{"compound": "Sr2FeAl3O8", "space_group": "P2_1, No. 4", "method": "r2SCAN+U", "remark": "without LO-TO splitting", "highest phonon wavenumber at q = 0 (without LO–TO splitting) [cm-1]": 870}
{"compound": "BaZn2BeO4", "space_group": "I-42m, No. 121", "method": "Boltzmann equation in r2SCAN", "fraction of the phonon thermal conductivity carried by interband tunneling at room temperature (r2SCAN BTE) [%]": 7.04, "ratio of maximum to minimum directional lattice thermal conductivity at room temperature from the Boltzmann transport equation with the r2SCAN functional": 1.39, "lowest directional κL at room temperature (r2SCAN, phonon BTE) [W/mK]": 4.00, "average phonon linewidth-to-frequency ratio at room temperature from the Boltzmann transport equation with r2SCAN [%]": 2.98, "lattice thermal conductivity (κxx + κyy + κzz)/3 at room temperature (r2SCAN, BTE) [W/mK]": 5.03, "mean phonon thermal conductivity κph at room temperature and 20 nm grain size calculated with the r2SCAN functional [W/mK]": 2.52}
{"compound": "AcPt2Zn4", "space_group": "P4_2/mnm, No. 136", "method": "r²SCAN", "vF (rms) [10⁵ m/s]": 6.22, "ħω_p,a [eV]": 4.42, "b-axis plasma energy ħω_p [eV]": 4.42, "ωp,c [eV]": 5.17}
{"compound": "Ba3Sc2F12", "space_group": "P4/mbm, No. 127", "method": "TASK", "computed energy difference ΔEg between the smallest direct and fundamental band gaps in TASK [eV]": 0.00}